At the r2SCAN level, bcc W Σ3 (111)[11̄0] symmetric tilt grain boundary containing Cl solute (solute swapped for a W atom 1.3 Å from the plane of the boundary, one per 0.70 nm² of boundary area) (remark: this method missed its lab check) shows a segregation energy ΔE_seg from a bulk W substitutional site (negative if bound) of -2.07 eV.